First-principles data

## amorphous indium gallium zinc oxide with an atomic ratio of In:Ga:Zn = 5:1:6, Zn atom (bonded to 5 O; to 4 O without the defect; 3.97 Å from the defect) at interstitial H (charge -1; as H on metal; nearest metals Zn at 1.7 Å, In at 1.9 Å, Zn at 2.2 Å, Zn at 3.3 Å and Zn at 3.3 Å)
LAK on r2SCAN geometries results
remark: such values missed their lab check; a learned potential made the glass; usually not the lowest form at this charge; the sign means little, as η is near 1
zinc-67 quadrupolar coupling C_Q: 19.1 MHz

## pristine monoclinic HfO2(-111), O atom (in C11H10Co2O5; bonded to C; one of 3 alike) of the adsorbed product of the step CCTBA → CO* + C11H10Co2O5* (CCTBA dissociates at its Co-C bond), 0.76 nm⁻² coverage
PBEsol ΔSCF on r2SCAN+rVV10 geometries results
remark: its lab check passed, but had no case like this; the product may have lower forms; less sure, as electrons probably drifted into a level that the hole pulls down
EB(O 1s) (adsorbate-free surface E_vac = 0, calibrated to one experimental line): 538.92 eV
binding energy offset of the oxygen 1s photoemission peak from the substrate's own peak: 3.27 eV

## fluorinated anatase TiO2(101) surface holding 5.2 bridging and 5.2 terminal F per nm², Hf atom (bonded to 4 Cl, and to F of the surface) of intact adsorbed HfCl4, 0.86 nm⁻² coverage
r2SCAN ΔSCF on r2SCAN+rVV10 geometries results
remark: not checked against measurements; less sure for a transition metal in a compound
EB(Hf 4f7/2) − EB(Hf 4f7/2 of Hf bonded to 4 Cl in gas-phase HfCl4): -1.37 eV
Hf 4f7/2 initial-state shift vs. Hf bound to 4 Cl in HfCl4(g): -0.38 eV
final-state relaxation contribution to the Hf 4f7/2 chemical shift from hafnium bonded to 4 chlorine atoms in the free HfCl4 molecule: -0.99 eV

## bromellite (beryllium oxide), iron on the beryllium site
r2SCAN with HSE06 band edges results
remark: less sure for a partly filled d or f shell; the carriers may be the host's own; a charge may not be stable; the host's gap may be too narrow; this method missed its lab check
transition level ε(2+/+) measured from the VBM: 0.70 eV
transition level ε(2+/+) measured down from the CBM: 8.87 eV

## zinc-blende ZnS (space group F-43m), Cu migration by the vacancy mechanism, path: the lowest for long-range travel, on Zn's site, paired with a vacancy of Zn, charge -2
HSE06 results
remark: not checked against measurements
lowest principal component of the activation elastic dipole tensor, transition state minus the orientation average of the ground state (positive if the crystal expands): -3.2 eV
intermediate principal value of the saddle-point elastic dipole tensor relative to the orientation-averaged ground state (positive = expansive): -2.8 eV
ΔP_max, largest principal elastic dipole of the transition state after subtracting the orientation-averaged ground-state dipole (positive for dilatation of the crystal): 1.6 eV

## intermediate formed during Zn–Te scission of the ZnTe model cluster Zn(OH)(H2O)2-TeH by aqueous HCl, 3 further explicit waters, etchant at 1 mol/L, its parts already together, a path on which the metal first binds the new group; at this point: with the bond whole and a new group other than water on the metal
ωB97M-V/SMD//B3LYP-D4 results
Wiberg index of the scissile Zn–Te bond to the leaving group: 0.41
intrinsic atomic orbital (IAO) charge on the Zn center: 1.39 e
leaving Te atom charge (IAO): -0.63 e
Zn-Cl Wiberg bond order (new bond): 0.22

## gas-phase ligand exchange between MoCl4 and Al(C2H5)3 to form Mo(C2H5)Cl3 and Al(C2H5)2Cl
transition-state theory with Eckart tunneling on r2SCAN-D4//ωB97X-D3(BJ) (ωB97X-V for some structures) results
remark: not checked against measurements; in ωB97M-V at 300 °C it's limited by collisions, so only an upper bound; a far lower saddle may exist; overstated, as the saddle lies below the reactants
log10 of the bimolecular rate constant in cm³/(molecule·s) at 100 °C (high-pressure limit): -9.6
log10 of the bimolecular rate constant in cm³/(molecule·s) at 200 °C (high-pressure limit): -9.5
log10 of the bimolecular rate constant in cm³/(molecule·s) at 300 °C (high-pressure limit): -9.5
log10 of the bimolecular rate constant in cm³/(molecule·s) at 400 °C (high-pressure limit): -9.5

## cubic scandium oxide (space group Ia-3, #206), nitrogen on the oxygen site, total spin moment of 1 μB in the 0 charge state and 0 μB in the -1 charge state
r2SCAN results
remark: such values missed their lab check
energy released on relaxing charge state 0 from the equilibrium geometry of charge state -1 to its own: 0.99 eV
Huang–Rhys factor in charge state 0, starting from the geometry of charge state -1: 18
ħΩ (charge 0, 0/-1 configuration coordinate): 49 meV
energy released on relaxing charge state -1 from the equilibrium geometry of charge state 0 to its own: 1.08 eV
Huang–Rhys factor in charge state -1, starting from the geometry of charge state 0: 18
ħΩ (charge -1, 0/-1 configuration coordinate): 54 meV

## amorphous Ga2O3, Ga atom (bonded to 5 O; 3.49 Å from the defect) at interstitial H (charge +1; as a hydroxyl; nearest metals Ga at 2.5 Å, Ga at 2.5 Å, Ga at 2.7 Å, Ga at 2.9 Å and Ga at 3.1 Å)
r2SCAN results
remark: such values missed their lab check; a learned potential made the glass; the sign means little, as η is near 1
NQCC C_Q for Ga-71: 19.1 MHz
asymmetry parameter η of the electric field gradient tensor: 0.99

## 4H-silicon carbide, gold on the silicon site, 4H polytype, charge -1, spin 1, on the hexagonal site of Si, about Cs symmetry, nucleus: Si with 4 C at 1.81 to 1.90 Å, 3.06 Å from the atom with the most spin, mean of 3 alike
r2SCAN on HSE06 geometries results
remark: the ground state is unsure; the isotropic part lacks core polarization
²⁹Si isotropic hyperfine coupling constant: -7.93 MHz
anisotropic HF interaction constant b for ²⁹Si (defined by A∥ = a + 2b): -0.68 MHz

## CHCHCCH(O)CH2CH2CCH adsorbed on Rh(100)
rev-vdW-DF2 results
net Bader charge of the adsorbate: -1.08 e
work function change upon adsorption at one adsorbate per 1.16 nm²: -0.91 eV
highest harmonic vibrational frequency of the adsorbate: 2978 cm⁻¹

## wurtzite aluminum nitride, complex formed by hafnium on the aluminum site and lithium on the aluminum site, charge 0, spin 1/2, about C1 symmetry, nucleus: Al with 4 N at 1.87 to 1.89 Å, 1.89 Å from the atom with the most spin, the lower in isotropic coupling's size of 2 such
r2SCAN on HSE06 geometries results
remark: the sign means little, as η is near 1
quadrupole coupling constant CQ(²⁷Al): 2.87 MHz

## wurtzite gallium nitride, complex formed by phosphorus on the nitrogen site and the gallium self-interstitial, M_tot = 0 μ_B at q = +3, M_tot = 1 μ_B at q = +2, metastable state at q = +3
HISS + one-dimensional multiphonon theory with HSE06 coupling results
remark: one charge is never the lowest (negative U); the repulsion is overstated; depends on where the coupling is taken; such values missed their lab check badly, and real capture can be far faster
direct MPE hole capture cross section at 300 K (initial charge +2): 1.7e-24 cm²

## interstitial O near the interface of Al2O3 on cation-terminated In0.5Ga0.5As(001), 0.7 Å into the In0.5Ga0.5As from interface 2, the lower cation-terminated (001) face of In0.5Ga0.5As against Al2O3, bonded to 1 As + 1 In at charge +2, bonded to 1 Al + 1 Ga + 1 In at charge -2
HSE06 results
remark: one site in one model; one charge is only metastable; includes a wider rearrangement of the stack; the defect moves or rebonds away from this site; not converged with the cell's size; its depth differs with its charge; this method missed its lab check; includes rebonding
offset ΔQ of the potential energy minima in the configuration coordinate diagram, 0/-1: 25.5 amu^½ Å

## single Pt atom adsorbed on Ir(111) at a biaxial strain of −3%
r2SCAN+rVV10 results
distance to the closest Ir atom at the energetically most favorable site: 2.56 Å
adatom z coordinate at its ground-state site, with the clean surface's topmost atom at z = 0: 2.08 Å
atoms-in-molecules (AIM) charge at the lowest-energy site: -0.13 e
magnitude of the adatom's Hirshfeld magnetic moment (spin only) at the lowest-energy site: 0.00 Bohr magnetons
ΔE(hcp − fcc): 0.090 eV

## amorphous SiO2 with 4.1 F per nm², C atom (bonded to 2 H and 2 C; C-C 1.52 Å) of intact adsorbed BuPO3H2, coverage 0.69 per nm²
PBEsol ΔSCF on r2SCAN+rVV10 geometries results
remark: its lab check passed, but had no case like this; one small patch, and a learned potential made the glass; the surface is metastable, as it has a lower form
EB(C 1s) (adsorbate-free surface E_vac = 0, calibrated to one experimental line): 291.02 eV

## elementary step Si3H8(ads) + Br(ads) → SiH3SiH2SiH2(ads) + HBr(ads) on Si-terminated NbSi2(10-12) at a precoverage of 6.5 Br nm⁻², surface cell area 1.53 nm²
r2SCAN+rVV10//rev-vdW-DF2 results
remark: the same calculation in rev-vdW-DF2 missed its lab check on clean surfaces' barriers; the surface itself rearranges; the layer rearranges into a higher form than its reference, and a lower one may exist; only an estimate, as no saddle converged; it binds differently on the clean surface; the clean surface's value is doubtful
ΔETS relative to the clean surface (gas-phase reference for both): 2.68 eV

## Ge_Hf point defect close to the interface of amorphous HfO2 on amorphous InGaZn4O7, 1.1 Å from interface 1 in a-HfO2, coordinated by 5 O
HSE06 results
remark: one site in one model; shallow levels aren't counted; includes a wider rearrangement of the stack
stable charge state q at EF = EV (amorphous InGaZn4O7): 2 e
q(EF = E_CBM), a-InGaZn4O7: 0.00 e

## clean Si0.5Ge0.5(100)-p(2×2) with buckled dimers, surface Si atom (bonded to Si and 2 Ge, and to P of the adsorbate; 0.7 Å below the adsorbate-free surface's top heavy atom) beside intact adsorbed PH3, 0.82 nm⁻² coverage
r2SCAN ΔSCF on r2SCAN+rVV10 geometries results
remark: its lab check passed, but had no case like this; one random arrangement of the alloy
EB(Si 2p3/2) (adsorbate-free surface E_vac = 0, calibrated to one experimental line): 104.64 eV
binding energy offset of the silicon 2p3/2 photoemission peak from the substrate's own peak: 0.43 eV
Si 2p3/2 XPS shift due to initial-state effects, measured from the substrate's own peak: 0.28 eV
Si 2p3/2 core-level shift from the substrate line (final-state part only): 0.15 eV

## pristine Co(0001), surface Co atom (bonded to 9 Co, and to F of the adsorbate; level with the adsorbate-free surface's top heavy atom; one of 6 alike) beside the adsorbed product of the step WF5* → WF4* + F* (earlier: WF6 dissociates at its bond to F), 1.19 nm⁻² coverage
PBEsol ΔSCF on r2SCAN+rVV10 geometries results
remark: its lab check passed, but had no case like this; its calibration, in a metal, may not carry over; the product may have lower forms; about the mean of a spin-split line
EB(Co 2p3/2) (EF = 0, calibrated to one experimental line): 778.14 eV

## (0001) face of wurtzite-structure ZnO after hydroxylation, carrying 5.6 OH bridges per nm², Cl atom (bonded to Al) of intact adsorbed AlCl3, 0.92 nm⁻² coverage
PBEsol ΔSCF on r2SCAN+rVV10 geometries results
remark: not checked against measurements; the slab has an unscreened polarization field; partly dissociated, with a bond stretched by over 18%; at best metastable, as a reacted form is lower; a bond of the surface opens
Cl 2p3/2 binding energy shift relative to Cl bonded to Al in gas-phase AlCl3: -4.61 eV

## C (space group Fd-3m), cleavage on the (311) plane, cut between atomic planes 0.80 Å apart
r2SCAN results
remark: on a k-mesh that may miss the band edges
theoretical energy gap Eg with the separation across the cleavage plane rigidly increased by 1.05 Å: 0.00 eV
theoretical energy gap Eg with the separation across the cleavage plane rigidly increased by 1.4 Å: 0.00 eV
theoretical energy gap Eg with the separation across the cleavage plane rigidly increased by 1.9 Å: 0.00 eV
theoretical energy gap Eg with the separation across the cleavage plane rigidly increased by 2.6 Å: 0.00 eV
theoretical energy gap Eg with the separation across the cleavage plane rigidly increased by 3.6 Å: 0.00 eV

## H-saturated Si(001)-(2×1) with in-plane strain εxx = εyy = −3.0%, neutral Ga atom on Si's site, 2.22 nm² supercell
r2SCAN+rVV10 results
remark: this method missed its lab check
segregation energy from the ninth atomic layer to the top atomic layer (negative if favourable): 0.01 eV
energy to move the atom from the ninth to the second atomic layer, negative if favourable: 0.05 eV
layer-9-to-layer-3 segregation energy at a between-row site, negative for favourable segregation: -0.15 eV
segregation energy L9 → L3 (under a dimer row), negative if segregation is favoured: 0.15 eV
E_seg from layer 9 to layer 4 between dimer rows, negative if favourable: -0.09 eV
E_seg(9→4, under a dimer row), negative if favourable: 0.17 eV

## single copper adatom on two pseudomorphic layers of Zn on Cu(100)
RPBE results
remark: the same calculation in r2SCAN+rVV10 missed its lab check on metal adatoms; a lower site may have been missed; the adatom is metastable, as it's lower once it enters or rearranges the surface; the adatom is partly embedded, or the surface buckles under it; the added element's arrangement is assumed
E_ads (vs. isolated atom, negative = bound): -2.627 eV

## alpha-alumina (space group R-3c, #167), complex formed by calcium on the aluminum site and nitrogen on the oxygen site, charge +1, spin 1/2, about C1 symmetry, nucleus: N with 1 O at 1.42 Å, 2 Al at 1.88 to 1.90 Å and 1 Ca at 2.40 Å, part of the defect and with the most spin
HSE06 results
remark: this charge is never the stable one
principal component of A(¹⁴N) with the smallest absolute value: -3.40 MHz
¹⁴N HFC principal value Aii (second largest in magnitude): -4.51 MHz
largest-magnitude principal value of the ¹⁴N hyperfine tensor: 98.1 MHz
core-polarization correction to the ¹⁴N Fermi-contact hyperfine coupling: -33.8 MHz

## Ca-doped rock-salt BaO (1 Ca replacing Ba in 16 formula units), R3m, stress-free, axes apc ≤ bpc ≤ cpc
PBEsol results
remark: not checked against measurements; the cell is polar, so this may be a frozen ferroelectric's response; includes local shifts around the defects
P_ion (formal charges): 7.1 μC/cm2

## pristine Ta(110), surface Ta atom (bonded to 10 Ta, and to F of the adsorbate; level with the adsorbate-free surface's top heavy atom; one of 5 alike) beside reacted ClF3 (split into Cl (on Ta) and 3 × F (on Ta)), 0.81 nm⁻² coverage
RPBE ΔSCF on r2SCAN+rVV10 geometries results
remark: its lab check passed, but had no case like this; other products may be lower
EB(Ta 4f7/2) (EF = 0, calibrated to one experimental line): 22.11 eV
binding energy offset of the tantalum 4f7/2 photoemission peak from the substrate's own peak: 0.55 eV

## amorphous In-Ga mixed oxide with a molar In-to-Ga ratio of 1:2, O atom (neighbours Ga at 1.92 Å (which has 5 O), In at 2.13 Å (6 O), In at 2.14 Å (6 O), In at 2.38 Å (6 O)), pristine, quenched model 3, 1 eV broadening, energies calibrated against the measured ZnO peak
r2SCAN with half a core hole results
remark: not checked against measurements; a learned potential made the glass
O K-edge absorption cross section at the 1st of 3 peaks: 0.96 Mb
absolute height of the 2nd of 3 peaks in the oxygen K-edge absorption spectrum: 0.70 Mb
O K-edge XANES peak cross-section (peak 3 of 3): 1.00 Mb

## one Sb atom on free-standing monolayer 1H-MoTe2 with one Mo vacancy
HSE06+rVV10 on r2SCAN+rVV10 geometries results
remark: the same calculation in r2SCAN+rVV10 missed its lab check
binding energy at the most stable site, relative to the free atom (positive = bound): 3.86 eV
transition-state energy relative to the isolated atom, for passage through the sheet: -1.59 eV
energy at the most stable site relative to an adatom on the pristine sheet: -3.37 eV
transition-state energy for passing through the sheet, relative to an adatom on the pristine sheet: -1.09 eV

## amorphous In-Ga-Zn oxide (In:Ga:Zn = 1:1:4), O atom (bonded to 3 In and 1 Zn; 3.25 Å from the defect) at an O vacancy with one H 3.0 Å away (charge -1; as H on metal; the missing O was bonded to 1 In and 2 Zn; the metals nearest to the vacant site are In at 1.5 Å, Zn at 1.7 Å, Zn at 2.6 Å, Ga at 3.1 Å and Zn at 3.1 Å)
r2SCAN results
remark: not checked against measurements; a learned potential made the glass; metals trap two of the electrons, and in HSE06 such forms are almost never as stable as charge +1; without the cell's charged background, about 0.2 eV higher per unit of positive charge; with the core hole its sign may differ
initial-state O 1s core-level shift (CLS) from the mean O binding energy in the defect-free film: -0.27 eV
initial-state ΔBE(O 1s) vs. the same atom without the defect: -0.33 eV

## c-silicon, complex formed by a substitutional gold atom and an iron interstitial, charge 0, spin 3/2, about Cs symmetry, nucleus: Si with 4 Si at 2.34 to 2.35 Å, 4.74 Å from the atom with the most spin, mean of 2 alike
HSE06 results
remark: the isotropic part lacks core polarization
smallest-magnitude principal value of the ²⁹Si hyperfine tensor: -4.67 MHz
intermediate-magnitude principal value of the ²⁹Si hyperfine tensor: -4.84 MHz
largest-magnitude principal component of A(²⁹Si): -8.00 MHz

## C interstitial near the interface of SiO2 on both c-plane faces of 4H-SiC (model no. 3), d = 4.9 Å into a-SiO2, interface 1 (4H-SiC Si face, (0001)), 1O+1Si bonded at charge +2, 1O+2Si bonded at charge -1
r2SCAN results
remark: one site in one model; a lower electronic state wasn't relaxed; includes a wider rearrangement of the stack; the same calculation in HSE06 missed its lab check
effective correlation energy U (negative for negative-U behavior), charge state -1: 2.17 eV